First-principles data

We ran HISS+SOC on Ca2PbBr6 (C2/m) and found that its calculated smallest direct gap is 4.059 eV and its hole mass (harmonic mean over directions) is 1.621 m_e.

When Ta substituting for Hf (Ta_{Hf}) in a sheet of ordered Hf0.5Ti0.5S2 (sublattice concentration 1/6) is calculated with r²SCAN (remark: doubtful), the substitution energy is 1.79 eV.

When U3ReO12 (Im-3m) is calculated with PBEsol (remark: doubtful: the cell and its end members may not have kept one structure), the energy of mixing from UO3 and ReO3 in the Pm-3m structure is 77.08 meV/atom.

We ran MACE-MPA-0 (machine-learned potential) on Pb substituting for Ga (Pb_{Ga}) in hexagonal Ti4GaGeN2 (#187) (sublattice concentration 1/4) and found that its substitution energy is 1.20 eV.